Computed values

compound & space group & system & method & remark & result & experiment \\
\hline
PdZr8As3Te9 & R-3m & - & r²SCAN & - & V/N 25.7 Å3/atom & - \\
Co4AsP3 & P2_1/m & - & HSE06 & - & computed band gap 0.00 eV & - \\
Lu15CuTi7WO40 & P1 & - & r²SCANh & - & ΔEf -3.48 eV per atom & - \\
indium hafnium sulfide (InHf3S6) & R-3m & - & r²SCAN+rVV10 & - & density ρ 6.06 g/cm^3; energy relative to the most stable decomposition products 21 meV/atom; cohesive energy 5.72 eV per atom; DOS at the Fermi level 0.27 per eV per atom & - \\
intermetallic La5Tl2 & C2/c & - & a search for other structures (r²SCAN, from learned potentials' guesses) & - & relative energy of the lowest competing CSP structure (this crystal = 0) -33 meV/atom & - \\
RbH6Si12C12O3I & P21/m & - & r²SCAN & - & density ρ 2.84 g/cm^3; cohesive energy 5.59 eV per atom & - \\
beryllium aluminum oxide (BeAl2O4) & R-3 & (10-10) surface & r²SCAN & - & γ_surf 1.50 J m-2 & - \\
neodymium thulium sulfide (NdTm3S6) & P2_1/m & (10-1) surface & r²SCAN & - & γ_surf 0.82 J m-2 & - \\
iridium aluminum silicide (Ir19Al17Si25) & Imm2 & - & r²SCAN & - & bulk modulus K 184 GPa & - \\
sodium lithium tin oxide (Na3LiSn2O6) & C2/m & - & HSE06 & - & computed band gap 4.59 eV & - \\
intermetallic Na2PtAu3 & R-3m & - & r²SCAN & - & magnetization M 0.00 Bohr magnetons per atom & - \\
tantalum vanadium gold carbide (Ta2VAu2C2) & R-3m & - & r²SCAN & - & density ρ 14.59 g/cm^3; energy relative to the most stable decomposition products 65 meV/atom; cohesive energy 6.49 eV per atom; DOS at the Fermi level 0.51 per eV per atom & - \\
iron titanium silicide (Fe2TiSi) & Fm-3m & - & r²SCAN & - & ΔEf -0.53 eV per atom & - \\
terbium magnesium boride (Tb3Mg2B4) & P-3m1 & - & r²SCAN+rVV10 & - & ΔEf -0.43 eV per atom & - \\
scandium tantalum nitride (Sc2TaN2) & P4/nmm & - & r²SCAN & - & magnetization M 0.00 Bohr magnetons per atom & - \\
yttrium tantalum carbide (Y4Ta3C7) & R-3m & - & r²SCAN & - & density ρ 8.59 g/cm^3; energy relative to the most stable decomposition products 74 meV/atom; cohesive energy 7.22 eV per atom; DOS at the Fermi level 0.22 per eV per atom & - \\
BaZnOTe & Cmcm & - & r²SCAN & - & bulk modulus K 46 GPa & - \\
vanadium carbide (V2C) & P-3m1 & - & r²SCAN & - & ΔEf -0.56 eV per atom & V2C (phase not stated): formation enthalpy -147.5 kJ/mol (298 K) \\
zirconium titanium nitride (Zr4TiN) & C2/c & copper dissolved at low concentration & r²SCAN & - & solution enthalpy ΔH_sol of copper 1.60 eV; ΔH_sol(Cu) at saturation 2.19 eV; relaxation volume of the Cu solute -9.8 Å^3; change in heat of solution ΔH_sol on going from the elemental reference to saturation 0.59 eV & - \\
Mg6Zn14UTe3O32 & C2 & - & HSE06 & - & computed electronic band gap Eg with SOC included 3.49 eV; density ρ 5.75 g/cm^3; energy relative to the most stable decomposition products 33 meV/atom & - \\
indium arsenide (InAs) & Pbam & - & r²SCAN & - & magnetization M 0.00 Bohr magnetons per atom & - \\
Co5Si & Pmmn & - & r²SCAN & - & largest local moment 1.81 μ_B; net magnetization 1.48 T; absolute DOS spin polarization at EF 58 %; magnetic energy difference ΔE = E_other − EFM (lowest-energy other order) 52 meV per magnetic atom & - \\
scheelite-type DyVO4 & - & - & r²SCAN & - & ΔEf -3.29 eV per atom & - \\
Fe7Au & P4/mmm & - & r²SCAN & - & magnetization M 0.00 Bohr magnetons per atom & - \\
Al3VN4 & P63/mmc & (10-11) surface & r²SCAN & may be polar & γ_surf 2.41 J m-2 & - \\
copper cadmium gallium sulfide (CuCdGaS3) & Cm & - & r²SCAN & - & computed band gap 0.57 eV & - \\
intermetallic La2Th & I4/mmm & - & r²SCAN+rVV10 & metallic, and in good metals electrons carry most of the heat & Debye velocity vD 1.79 km/s; maximum sound velocity over all directions 3.09 km/s; min. single-crystal sound speed (all directions) 1.38 km/s; acoustic impedance Z (polycrystal) 22.8 MRayl; minimum lattice thermal conductivity at room temperature (Cahill model) 0.31 W/m·K & - \\
scandium indium oxide (Sc2In4O9) & P-3c1 & - & the study of doping limits (r²SCAN, against HSE06's band edges) & - & p-type pinning energy relative to the VBM 0.85 eV; EC − EF at the n-type doping limit -0.52 eV & - \\
tantalum molybdenum telluride (Ta5MoTe4) & Cmmm & (010) surface & LDA & - & γ_surf 0.15 J m-2 & - \\
full-Heusler Fe2TaGa & - & - & r²SCAN & - & largest local moment 1.99 μ_B; net magnetization 0.00 T; absolute DOS spin polarization at EF 0.00 %; magnetic energy difference ΔE = E_other − EFM (lowest-energy other order) -14 meV per magnetic atom & - \\
LiMoSe2 & P-1 & - & r²SCAN+rVV10 & - & magnetization M 0.00 Bohr magnetons per atom & - \\
zirconium silicide (Zr3Si) & P4_2/n & (310) surface & r²SCAN & - & γ_surf 1.96 J m-2 & - \\